Calculated properties

Compound	Space group	Functional	avg. Bader vol. (K) [Å3]	avg. Bader vol. (Li) [Å3]	avg. Bader vol. (Cr) [Å3]	avg. Bader vol. (H) [Å3]
K2LiCrH6	P-3m1	DFT (r2SCAN)	22.5	3.4	11.2	13.3